Q: What does CCSD(T)//PBE0-D3(BJ) give for the gas-phase reaction SbCl3(py) → SbCl3 + pyridine (py: pyridine) (remark: not checked against measurements)?
A: The bond dissociation enthalpy at 298 K is 48.2 kJ/mol.

Task: estimate the r²SCAN-D4//PBE0-D3(BJ) result for the gas-phase reaction MnCp(CO)3 → MnCp(CO)2 + CO (remark: this method missed its lab check; a ground state's spin is unsure).
Answer: bond dissociation enthalpy at 298 K 238.9 kJ/mol

Q: What does ωB97M(2)//PBE0-D3(BJ) give for the gas-phase reaction ZnCl(NC4H8) → ZnCl + NC4H8 (NC4H8: pyrrolidino) (remark: not checked against measurements)?
A: The bond dissociation enthalpy at 298 K is 282.5 kJ/mol.

Task: estimate the CCSD(T)//PBE0-D3(BJ) result for the gas-phase reaction Fe(CO)4(CNMe) → Fe(CO)4 + CNMe (CNMe: methyl isocyanide) (remark: a ground state's spin is unsure; a large T1 diagnostic).
Answer: bond dissociation enthalpy at 298 K 212.7 kJ/mol

Q: What does PBE0-D3(BJ) give for the gas-phase reaction Si(OEt)4 → Si(OEt)3 + OEt (remark: not checked against measurements)?
A: The bond dissociation enthalpy at 298 K is 489.7 kJ/mol and the reaction entropy at 298 K and 1 bar is 230 J/(mol K).

Q: What does PBE0-D3(BJ) give for the gas-phase reaction Ni(CO)3(PEt3) → Ni(CO)2(PEt3) + CO (remark: this method missed its lab check)?
A: The bond dissociation enthalpy at 298 K is 131.8 kJ/mol and the reaction entropy at 298 K and 1 bar is 176 J/(mol K).

Task: estimate the ωB97M-V//PBE0-D3(BJ) result for the gas-phase reaction BMe3(PH3) → BMe3 + PH3 (remark: this method missed its lab check).
Answer: bond dissociation enthalpy at 298 K 3.9 kJ/mol, Gibbs energy of reaction at 298 K and 1 bar -46 kJ/mol, Gibbs energy of reaction at 500 K and 1 bar -77 kJ/mol and Gibbs energy of reaction at 700 K and 1 bar -107 kJ/mol

Q: What does ωB97M(2)//PBE0-D3(BJ) give for the gas-phase reaction BiH2(SiMe3) → BiH2 + SiMe3 (remark: not checked against measurements)?
A: The bond dissociation enthalpy at 298 K is 234.3 kJ/mol.

Q: What does r²SCAN-D4//PBE0-D3(BJ) give for the gas-phase reaction TaCl4(NMe2) → TaCl4 + NMe2 (remark: not checked against measurements)?
A: The bond dissociation enthalpy at 298 K is 294.1 kJ/mol.

Q: What does r²SCAN-D4//PBE0-D3(BJ) give for the gas-phase reaction YPh3 → YPh2 + Ph (remark: not checked against measurements)?
A: The bond dissociation enthalpy at 298 K is 309.7 kJ/mol.

Task: estimate the r²SCAN-D4//PBE0-D3(BJ) result for the gas-phase reaction NHI2 → NI2 + H (remark: not checked against measurements).
Answer: bond dissociation enthalpy at 298 K 329.6 kJ/mol

Task: estimate the ωB97M(2)//PBE0-D3(BJ) result for the gas-phase reaction WCl5(OiPr) → WCl5 + OiPr (remark: not checked against measurements; spin-orbit coupling is treated only roughly).
Answer: bond dissociation enthalpy at 298 K 294.3 kJ/mol

Q: What does ωB97M(2)//PBE0-D3(BJ) give for the gas-phase reaction GaMe2(OtBu) → GaMe(OtBu) + Me (remark: not checked against measurements)?
A: The bond dissociation enthalpy at 298 K is 314.7 kJ/mol.

Q: What does PBE0-D3(BJ) give for the gas-phase reaction FeCpMe(CO)2 → FeCpMe(CO) + CO (remark: this method missed its lab check)?
A: The bond dissociation enthalpy at 298 K is 130.7 kJ/mol and the reaction entropy at 298 K and 1 bar is 185 J/(mol K).

Task: estimate the CCSD(T)//PBE0-D3(BJ) result for the gas-phase reaction MoF5(NiPr2) → MoF5 + NiPr2 (remark: not checked against measurements).
Answer: bond dissociation enthalpy at 298 K 218.9 kJ/mol

Task: estimate the ωB97M(2)//PBE0-D3(BJ) result for the gas-phase reaction In(NMe2)(OiPr)2 → In(NMe2)(OiPr) + OiPr (remark: not checked against measurements).
Answer: bond dissociation enthalpy at 298 K 312.5 kJ/mol

Q: What does ωB97M-V//PBE0-D3(BJ) give for the gas-phase reaction TaCl2(NMe2)3 → TaCl(NMe2)3 + Cl?
A: The bond dissociation enthalpy at 298 K is 400.4 kJ/mol, the Gibbs energy of reaction at 298 K and 1 bar is 356 kJ/mol, the Gibbs energy of reaction at 500 K and 1 bar is 327 kJ/mol and the Gibbs energy of reaction at 700 K and 1 bar is 299 kJ/mol.

Task: estimate the PBE0-D3(BJ) result for the gas-phase reaction InCl2(NHiPr) → InCl2 + NHiPr (remark: not checked against measurements).
Answer: bond dissociation enthalpy at 298 K 249.6 kJ/mol and reaction entropy at 298 K and 1 bar 185 J/(mol K)

Q: What does CCSD(T)//PBE0-D3(BJ) give for the gas-phase reaction BiCl2(OH) → BiCl2 + OH (remark: not checked against measurements)?
A: The bond dissociation enthalpy at 298 K is 303.4 kJ/mol.

Q: What does r²SCAN-D4//PBE0-D3(BJ) give for the gas-phase reaction WCl3(OiPr)3 → WCl2(OiPr)3 + Cl (remark: the functionals disagree widely)?
A: The bond dissociation enthalpy at 298 K is 325.7 kJ/mol.

Q: What does ωB97M(2)//PBE0-D3(BJ) give for the gas-phase reaction Si(NEt2)(OMe)3 → Si(OMe)3 + NEt2 (remark: not checked against measurements)?
A: The bond dissociation enthalpy at 298 K is 429.6 kJ/mol.

Task: estimate the PBE0-D3(BJ) result for the gas-phase reaction BBr3(C2H4) → BBr3 + C2H4 (remark: this method missed its lab check; a ligand is only loosely held).
Answer: bond dissociation enthalpy at 298 K 6.9 kJ/mol and reaction entropy at 298 K and 1 bar 106 J/(mol K)

Q: What does ωB97M-V//PBE0-D3(BJ) give for the gas-phase reaction GeCl4(NMe3) → GeCl4 + NMe3 (remark: not checked against measurements)?
A: The bond dissociation enthalpy at 298 K is 23.0 kJ/mol, the Gibbs energy of reaction at 298 K and 1 bar is -27 kJ/mol, the Gibbs energy of reaction at 500 K and 1 bar is -63 kJ/mol and the Gibbs energy of reaction at 700 K and 1 bar is -97 kJ/mol.

Q: What does PBE0-D3(BJ) give for the gas-phase reaction SiMe3(iPr) → SiMe3 + iPr?
A: The bond dissociation enthalpy at 298 K is 333.4 kJ/mol and the reaction entropy at 298 K and 1 bar is 193 J/(mol K).